According to PBE0+SOC, ordered Cs0.5Rb0.5VN2 in F-43m (remark: doubtful: it includes the strain energy of another functional's geometry) has a mixing energy relative to RbVN2 and CsVN2 in the I-42d structure of -0.784 meV per atom.